Calculated properties

r2SCAN+rVV10 run on CrHfO5 in P-1 finished: net magnetization = 0.00 μB/atom
r2SCAN run on InN5Ti4 in R-3m finished: net magnetization = 0.00 μB/atom